Calculated properties

## GaAsP (6.25% P)/AlGaAs (81.25% Al) heterostructure (substrate: Al0.8125Ga0.1875As(001))
HSE06 + spin-orbit coupling results
conduction band offset (Al0.8125Ga0.1875As relative to GaAs0.9375P0.0625): 0.188 eV
valence band offset (GaAs0.9375P0.0625 relative to Al0.8125Ga0.1875As): 0.470 eV
calculated band gap Eg of GaAs0.9375P0.0625: 1.32 eV
calculated band gap Eg of Al0.8125Ga0.1875As: 1.98 eV

## a-HfO2 with a Zr3W overlayer
r²SCAN results
remark: a learned potential made the glass; this method failed a lab check: effective work function on HfO₂
effective gate work function φm,eff: 3.60 eV

## bilayer with phosphorene on top of BiTeBr
r2SCAN+rVV10 results
remark: unreliable, as it has next to no gap
interlayer binding energy: 12.8 meV/Å^2
interlayer separation: 3.44 Å
interfacial dipole shift: 0.000900 eV

## R-3m CdCl2 (0001)/P63mc ZnO (0001)A interface
r2SCAN+rVV10 results
work of separation W_sep: 0.751 J/m²
shortest nearest-neighbour distance across the interface: 2.08 Å
interface dipole (ID): -0.425 eV